First-principles data

r²SCAN gives La4SrSi3O13 (P6_3) a density of 5.25 g/cm³, an energy above competing phases of -40 meV/atom and a cohesive energy of 6.82 eV/atom.

r²SCAN predicts that GaMgGd (P-62m) has a density of 6.06 g/cm³, an energy above competing phases of -55 meV/atom, a cohesive energy of 3.39 eV/atom and a states at Fermi level of 0.12 per eV per atom.

r²SCAN gives TcSb2 (Pnnm) a density of 8.42 g/cm³, an energy above competing phases of 38 meV/atom, a cohesive energy of 3.84 eV/atom and a states at Fermi level of 0.31 per eV per atom.

r²SCAN gives FeCaBaN2 (C2/m) a density of 4.41 g/cm³, an energy above competing phases of 35 meV/atom and a cohesive energy of 4.43 eV/atom.

r2SCAN+rVV10 predicts that ZrCu2Te3 (C2/m) has a density of 6.70 g/cm³, an energy above competing phases of -35 meV/atom, a cohesive energy of 4.22 eV/atom and a states at Fermi level of 0.02 per eV per atom.

r²SCAN gives Gd8Nb7VO32 (C2) a density of 6.74 g/cm³, an energy above competing phases of 8 meV/atom and a cohesive energy of 6.98 eV/atom.

r²SCAN predicts that sodium metagallate (NaGaO2) (Pbca) has a density of 4.00 g/cm³, an energy above competing phases of 8 meV/atom and a cohesive energy of 4.45 eV/atom. In experiments on NaGaO2 (β-NaFeO2 type, Pna21), the density is 3.91 g/cm³.

r2SCAN+D4 predicts that Ga2GeTe2 (P3m1) has a density of 5.36 g/cm³ and an energy above competing phases of 2 meV/atom.

r2SCAN+rVV10 gives Sc3YO6 (Ia-3) a density of 4.24 g/cm³, an energy above competing phases of 32 meV/atom and a cohesive energy of 7.29 eV/atom.

r²SCAN predicts that Al2CuAgSe4 (I-4) has a density of 4.88 g/cm³, an energy above competing phases of 11 meV/atom and a cohesive energy of 3.75 eV/atom.

r²SCAN gives Sn2Ni2NbSc (I-42d) a density of 7.49 g/cm³, an energy above competing phases of -117 meV/atom and a cohesive energy of 4.97 eV/atom.

r²SCAN predicts that Cd4Au2K (I4/mmm) has a density of 9.49 g/cm³, an energy above competing phases of 126 meV/atom, a cohesive energy of 1.85 eV/atom and a states at Fermi level of 0.36 per eV per atom.